Calculated properties

r2SCAN+rVV10 gives Sn2ZrS3Te3 (P3m1, No. 156) a mass density of 5.416 g/cm^3, a mean nearest-neighbour (NN) spacing of 2.738 Å, a unit-cell parameter a of 3.863 Å, a cell parameter along the c axis of 19.15 Å and an average distance from the Sn site to its 6 nearest neighbors of 2.766 Å.